Calculated properties

BaBiBrCa in R-3m
functional: r2SCAN
lowest optical phonon at the zone centre (negative if imaginary): 39.68 cm⁻¹
mean lattice thermal conductivity at 300 K: 1.586 W/(m K)
lattice thermal conductivity across the c axis at 300 K: 1.533 W/(m K)
lattice thermal conductivity along the c axis at 300 K: 1.693 W/(m K)
mean lattice thermal conductivity at 300 K with a single isotope of each element: 1.592 W/(m K)

NiPdTi5V in Pmm2, +4.5% (100) biaxial strain, out-of-plane dimension fixed
functional: r2SCAN
lowest optical phonon at the zone centre (negative if imaginary): 117.8 cm⁻¹